Calculated properties

Within r2SCAN, MnNi3Al4 (P4/mmm) is found to have a plasma frequency of 4.86 eV, a rms Fermi velocity of 5.08 ×10⁵ m/s, a resistivity times mean free path of 11.1 ×10⁻¹⁶ Ω m², a lowest plasma frequency of 4.30 eV, a highest plasma frequency of 5.12 eV and a resistivity times mean free path along best axis of 9.66 ×10⁻¹⁶ Ω m².
Co₄SrGe₆ (I4̄2m) was studied in r2SCAN, where its formation energy equals -0.18 eV/atom.
Within r2SCAN, La8Co2Ir (C2/m) is found to have a states at Fermi level with spin-orbit coupling of 0.95 per eV per atom and a cohesive energy with spin-orbit coupling of 4.37 eV/atom.
Within r2SCAN, HfCeCa₂N₄ (P2/m) is found to have a volume of 14.3 Å³/atom.
double perovskite EuBa₂SbO₆ was studied in r2SCAN, where its quadrupole coupling size (Sb) equals 1.01 MHz, its highest NQR line (Sb) equals 0.302 MHz, its field gradient Vzz (O) equals 6.39 ×10²¹ V/m², its field gradient's asymmetry (O) equals 0.05, its quadrupole coupling size (O) equals 3.95 MHz and its highest NQR line (O) equals 1.19 MHz.
Within r2SCAN, ordered Sr₀.₅Ca₀.₅CuF₄ (I4̄) is found to have a bulk over shear modulus of 2.70, a longitudinal sound speed of 5.18 km/s, a transverse sound speed of 2.58 km/s, a mean sound speed of 2.90 km/s, a Debye temperature of 362 K and a minimum lattice thermal conductivity of 1.0 W/(m K).
InPd₁₄Sc (P4/mmm) was studied in r2SCAN, where its theoretical band gap equals 0.00 eV.
C₆H₁₁N₂O₄P (C222₁) was studied in r2SCAN+rVV10, where its hole mass (along a) equals 10 m_e, its hole mass (along b) equals 14 m_e and its hole mass (along c) equals 20 m_e.
Pt₉Mg₂Sc (P4/mmm) was studied in r2SCAN, where its interband ε2 (3 eV) equals 13 and its interband ε2 (5 eV) equals 7.9.
Within r2SCAN+rVV10, ZB InP is found to have an electrons per atom (filled shells, In 5s) of 1.0, a band centre from the valence band top (filled shells, In 5s) of -6.04 eV, an electrons per atom (filled shells, In 5p) of 1.7, an electrons per atom (filled shells, P 3p) of 3.9 and a band centre from the valence band top (filled shells, P 3p) of -2.57 eV.
Within r2SCAN, CoB (Pnma) is found to have a field gradient Vzz (Co) of -2.20 ×10²¹ V/m², a field gradient's asymmetry (Co) of 0.73, a quadrupole coupling size (Co) of 22.4 MHz, a highest NQR line (Co) of 4.52 MHz, a field gradient Vzz (B) of 0.14 ×10²¹ V/m² and a field gradient's asymmetry (B) of 0.95.
Within r2SCAN+rVV10, Pb7PoBr12 (R-3) is found to have a theoretical band gap of 2.44 eV.
Within r2SCAN, Eu₂SiN₃ (Cmce) is found to have a reflectance (450 nm) of 19 %, a reflectance (550 nm) of 19 %, a reflectance (633 nm) of 22 % and a reflectance (650 nm) of 22 %.
Within r2SCAN+rVV10, Sn₄BiSe₇ (Cm) is found to have a states at Fermi level with spin-orbit coupling of 0.38 per eV per atom.
Within HSE06, AuSr₈As₅ (I4̄) is found to have a theoretical least direct gap of 1.63 eV, a theoretical band gap with spin-orbit coupling of 1.22 eV and a theoretical least direct gap with spin-orbit coupling of 1.41 eV.
Within r2SCAN, CuNi₂Ba₂N₂ (Cmce) is found to have an electrons per atom (filled shells, N 2p) of 4.5 and a band centre from the Fermi level (filled shells, N 2p) of -4.56 eV.